Simulation summary

Ir(111), with a quarter layer of O in fcc hollows (2×2), intact adsorbed N2O, coverage 0.98 per nm² by r²SCAN on r²SCAN+rVV10 geometries (remark: at best metastable, as a reacted form is lower) -> work function with the adsorbate 5.44 eV
uncovered (110) face of tungsten, reacted AlCl3 (split into AlCl (on W) and 2 × Cl (on W)), coverage 0.88 per nm² by r²SCAN on r²SCAN+rVV10 geometries (remark: other products may be lower) -> work function with the adsorbate 5.11 eV
0.25 ML O(hcp)/Ru(0001)-(2×2), adsorbed atomic Br, coverage 0.99 per nm² by r²SCAN on r²SCAN+rVV10 geometries -> work function with the adsorbate 5.05 eV
bare CoSi<sub>2</sub>(111) slab whose topmost trilayer is Si–Co–Si, reacted CF2 (split into CF (on Co and Si) and F (on Si)), coverage 0.91 per nm² by r²SCAN on r²SCAN+rVV10 geometries (remark: other products may be lower) -> work function with the adsorbate 5.50 eV